Migration of the platinum interstitial in IrSi (space group Pnma, orthorhombic) (lattice parameters b < a < c) was studied in PBEsol on r2SCAN geometries (remark: not checked against measurements), where its migration energy along [010] equals 1.48 eV, its migration barrier in all three dimensions equals 2.43 eV, its highest saddle-point energy along the Pt diffusion path relative to bulk Pt equals 3.32 eV, its energy of the true interstitial relative to the lowest-energy configuration, in which it occupies a host site equals 0.46 eV and its activation energy for migration as a true interstitial, with no stop on a host atom's site equals 1.50 eV.